Calculated properties

| Compound | System | Theory | Te 5p share of the orbital emptied by vertical ionization [%] | Root-mean-square radius of the orbital emptied by vertical ionization [Å] |
|---|---|---|---|---|
| gaseous Te(NH2)(NHtBu) | name: amido(tert-butylamido)tellurium | ωB97M-V//ωB97X-D3(BJ) | 93 | 1.7 |